Computed values

Sc-substituted wurtzite Zn₀.₆₇Mg₀.₃₃O (cation-site fraction 4.17%) with compensating cation vacancies (cation-site fraction 2.08%), zero stress, one Zn₂₉Mg₁₆Sc₂O₄₈ special quasirandom structure (SQS) by LDA (remark: not checked against measurements) → unit-cell parameter a 3.235 angstrom, c-axis length 5.033 angstrom
Sc-doped layered hexagonal AlN (50% of cation sites, layers held flat), -2% biaxial strain relative to the wurtzite phase's (0001) plane, one Al₂₄Sc₂₄N₄₈ SQS cell by r2SCAN (remark: not checked against measurements) → unit-cell parameter a 3.309 angstrom, c-axis length 4.568 angstrom